Simulation summary

compound & case & theory & remark & result \\
\hline
niobium-doped 2H-MoTe2 (P63/mmc) at a doping level of 5.4×10²⁰ atoms/cm³ (4.17% Mo-site substitution) & layered bulk, neutral dopants in a periodic supercell, undoped r2SCAN+rVV10 lattice parameters, without SOC & HSE06 on r2SCAN+rVV10 geometries & not checked against measurements & change in VBM energy due to doping, with the host atom cores as reference 0.071 eV; spectral weight retained by the valence band edge 97 %; projection of the VBM state onto Nb 3.0 %; change in CBM energy due to doping, with the host atom cores as reference 0.025 eV; CBM spectral weight 98 %; Nb contribution to the conduction band minimum 1.0 % \\
F-43m AlP host with beryllium incorporated at 1.56% of the aluminum lattice positions (3.8×10²⁰ cm⁻³) & neutral dopants in a periodic supercell, undoped r2SCAN lattice parameters, without SOC & LAK on r2SCAN geometries & not checked against measurements & change in VBM energy due to doping, with the host atom cores as reference 0.065 eV; spectral weight retained by the valence band edge 94 %; projection of the VBM state onto Be 1.0 %; change in CBM energy due to doping, with the host atom cores as reference 0.038 eV; CBM spectral weight 100 %; Be contribution to the conduction band minimum 0.3 % \\
Bi-doped In2O3 (Ia-3, 6.25% of In sites substituted, 1.9×10²¹ cm⁻³) & neutral dopant in a periodic supercell, site coordinated by 6 O, undoped r2SCAN lattice parameters, site symmetry -3, without SOC & TASK on r2SCAN geometries & not checked against measurements; another form is close in energy, and other methods may prefer it & change in VBM energy due to doping, with the host atom cores as reference -0.051 eV; spectral weight retained by the valence band edge 95 %; projection of the VBM state onto Bi 0.4 % \\
2H-MoTe2 (P63/mmc) with Ge on 2.08% of the Te sites (5.4×10²⁰ cm⁻³) & bulk layered crystal, periodic array of neutral dopants, at the undoped r2SCAN+rVV10 lattice, no spin-orbit coupling & TASK on r2SCAN+rVV10 geometries & not checked against measurements & change in VBM energy due to doping, with the host atom cores as reference -0.021 eV; spectral weight retained by the valence band edge 95 %; projection of the VBM state onto Ge 0.2 %; change in CBM energy due to doping, with the host atom cores as reference -0.015 eV; CBM spectral weight 87 %; Ge contribution to the conduction band minimum 0.7 % \\